DFT results

Task: estimate the PET-OMat-S (machine-learned potential) result for Cu2AuIn (P4/mmm).
Answer: cell volume per atom 16 Å3/atom

Task: estimate the HSE result for Cd4Zn2Se3STe2 (C2).
Answer: density 5.398 g/cc, ⟨dNN⟩ 2.571 Å, a-axis lattice constant 6.086 Å, b-axis lattice constant 18.35 Å, c-axis length 6.086 Å and β (conventional cell) 90.61 °

Task: estimate the PBEsol+SOC result for TiAl3 (I4/mmm) (fixed CrAl3 cell).
Answer: computed VBM–CBM gap 0.0 eV
Experiment gives unstrained TiAl3 (phase not stated) a band gap of 0 eV (metallic, no gap).

Q: What does r2SCAN+D3(BJ) give for TaNbCSe2 (P3m1)?
A: The a-axis lattice constant is 3.317 Å, the c-axis length is 9.013 Å, the density is 8.579 g/cc and the ⟨dNN⟩ is 2.384 Å.

Q: What does HSE06+D3(BJ) give for La4TeSe3Cl4 (Fmm2) (remark: doubtful: it relaxed to a cell whose proportions differ from the given one's by over 8%)?
A: The computed VBM–CBM gap is 2.8 eV.

Task: estimate the r²SCAN result for LaY2In (P4/mmm).
Answer: density of states within about 0.2 eV of the Fermi energy 0.979 states/eV per atom, avg. Fermi velocity vF 3.164 10⁵ m/s, GH 25.40 GPa, E_VRH 62.43 GPa, C11 67.98 GPa and C12 18.86 GPa

Task: estimate the GGA-PBEsol result for YCoNiB2 (I-4m2).
Answer: resistivity ρ at 300 K 19 μΩ cm

Q: What does PET-OMat-S (machine-learned potential) give for LaAuPdIn (R3m)?
A: The cell volume per atom is 24 Å3/atom.